Computed values

Within DFT (PBE), ReMoTe$_{4}$ [P-6m2] is found to have a density of states within about 0.2 eV of the Fermi level of 0.554 states/eV per atom, a spin polarisation near the Fermi level of 28.10 % and a largest spin moment on one atom of 0.442 μB.